{"compound": "Al substituting for Zr paired with an O vacancy at the 180° domain wall on (010) in polar orthorhombic (Pca2₁) ZrO₂", "system": "Pbca-type wall reversing the tetragonal pattern but keeping polar-layer registry, q = +1 complex involving a 3-coordinate O site, at (0, 0, 0) and (-0.25, -0.25, -0.25) in the paraelectric parent cell, one per 54 Å² of wall", "method": "PBEsol on r2SCAN+rVV10 geometries", "remark": "not checked against measurements; the defect partly reverses its neighbours; the defect changes its form as the wall passes; a layer can be half reversed, so the wall's places are only nominal; a lower form, in which an atom hops or much of the host moves, isn't counted; uncorrected for its images' field, which can attract the wall", "binding energy to the wall (positive if they attract) [eV]": -0.072}
{"compound": "tantalum substituted on the hafnium site at the 180° domain wall on (100) in ferroelectric Pca2_1 HfO₂", "system": "reversed tetragonal distortion with in-register polar layers, q = +1, site (0, 0, 0) of the nonpolar parent cell, 51 Å² of wall per defect", "method": "r2SCAN+rVV10", "remark": "not checked against measurements; uncorrected for its images' field, which can attract the wall", "binding energy to the wall (positive if they attract) [eV]": 0.073, "size of its energy difference between the two domains [eV]": 0.002}
{"compound": "Gd in place of Hf paired with a vacancy of O at the 180° domain wall on (100) in polar orthorhombic (Pca21) Hf0.5Zr0.5O2", "system": "with the tetragonal pattern reversed and the polar layers in register, cations ordered in planes that alternate along c, charge +1, defect at (0, 0, 0) and (0.25, -0.25, 0.25) of the non-polar parent's cell, 3-fold O site, one defect per 51 Å² of wall", "method": "r2SCAN on r2SCAN+rVV10 geometries", "remark": "not checked against measurements; the wall slides freely from some places; uncorrected for its images' field, which can attract the wall", "binding energy to the wall (positive if they attract) [eV]": 1.373}
{"compound": "Gd dopant on the Al sublattice at the (101̄0)-plane 180° domain wall in wurtzite AlN", "system": "zigzag inversion domain boundary (IDB*), charge state q = 0, one defect per 185 Å² of wall", "method": "HSE06 on r2SCAN+rVV10 geometries", "remark": "not checked against measurements", "binding energy to the wall (positive if they attract) [eV]": 0.048, "size of its energy difference between the two domains [eV]": 0.000}
{"compound": "Mn dopant on the Al sublattice at the (112̄0)-plane 180° domain wall in wurtzite AlN", "system": "armchair-oriented inversion boundary, net defect charge -1 e, 107 Å² of interface per defect", "method": "r2SCAN on r2SCAN+rVV10 geometries", "remark": "not checked against measurements; uncorrected for its images' field, which can attract the wall", "binding energy to the wall (positive if they attract) [eV]": 0.020, "size of its energy difference between the two domains [eV]": 0.000}
{"compound": "Si in place of Hf paired with a vacancy of O at the 180° domain wall on (100) in polar orthorhombic (Pca21) HfO2", "system": "with the tetragonal pattern reversed and the polar layers in register, charge 0, defect at (0, 0, 0) and (0.25, -0.25, 0.25) of the non-polar parent's cell, 3-fold O site, one defect per 51 Å² of wall", "method": "r2SCAN on r2SCAN+rVV10 geometries", "remark": "not checked against measurements; the defect partly reverses its neighbours; the wall is held partway through a step, so it depends on the defects' spacing", "binding energy to the wall (positive if they attract) [eV]": 0.642}
{"compound": "Al-doped Pca21 HfO₂ (Al_Hf + V_O pair at a head-to-tail 90° DW, wall plane (011))", "system": "a twin that exchanges b and c, by the operation (a,c,b), charge +1, defect at (0.5, 0, 0.5) and (0.25, -0.25, 0.75) of the non-polar parent's cell, 3-fold O site, one defect per 74 Å² of wall", "method": "HSE06 on r2SCAN+rVV10 geometries", "remark": "not checked against measurements; the periodic cell distorts the wall's potential step; the wall slides freely from some places; uncorrected for its images' field, which can attract the wall", "binding energy to the wall (positive if they attract) [eV]": 0.419}
{"compound": "Mg_Ti–V_O pair at a (100)-oriented 180° domain wall of tetragonal BaTiO₃", "system": "a = a(SrTiO₃), b = b(SrTiO₃), q = 0, (0.5, 0.5, 0.5) + (0.5, 0.5, 0) in non-polar parent-cell units, 65 Å² of wall per defect", "method": "LDA on r2SCAN+rVV10 geometries", "remark": "not checked against measurements; the defect partly reverses its neighbours", "binding energy to the wall (positive if they attract) [eV]": 0.023, "size of its energy difference between the two domains [eV]": 0.045}
{"compound": "tungsten substituted on the hafnium site at the 180° domain wall on (100) in ferroelectric Pca2_1 HfO₂", "system": "defect at (0, 0, 0) of the nonpolar prototype cell, charge state +2, one per 51 Å² of a wall that preserves the tetragonal pattern and polar-layer registry", "method": "HSE06 on r2SCAN+rVV10 geometries", "remark": "not checked against measurements; the fixed cell favours places midway through a step; uncorrected for its images' field, which can attract the wall", "binding energy to the wall (positive if they attract) [eV]": 0.118}